First-principles data

Calculations on a Hf atom (bonded to 6 O at 1.95 to 2.74 Å and 1 F at 2.23 Å; bonded to the added F; 3.2 Å into the orthorhombic Hf0.5Zr0.5O2 from the electrode's outer plane that the polarization points away from) at F on O's site (1.9 Å into the orthorhombic Hf0.5Zr0.5O2 from the electrode's outer plane that the polarization points away from) in a stack of o-phase Hf0.5Zr0.5O2 with W(001) top and bottom electrodes and 6.0 added O per nm² with LAK ΔSCF on r2SCAN geometries (remark: atoms' shifts narrowly missed their lab check; one small model of the interface; the stack has a lower, rebuilt form; the shift's zero is unsure by a few tenths of an eV; the frozen core made Hf's shifts 21% too large in test molecules) yield a core-level Hf 4f binding-energy shift (relative to the mean line 3 to 5.5 Å from the metal in the orthorhombic Hf0.5Zr0.5O2 without the defect) of -0.09 eV. With HSE06 ΔSCF, we obtain for a Hf atom (bonded to 6 O at 1.88 to 2.73 Å; 2.6 Å from the defect's centre; 0.7 Å into the monoclinic HfO2 from the interface) at an O vacancy (charge +2; 2.6 Å into the monoclinic HfO2 from the interface) in a stack of monoclinic HfO2(001) on amorphous SiO2 (remark: atoms' shifts narrowly missed their lab check; one small model of the interface; the frozen core made Hf's shifts 21% too large in test molecules) a Hf 4f core-level shift relative to the mean binding energy inside the defect-free monoclinic HfO2 of 0.50 eV.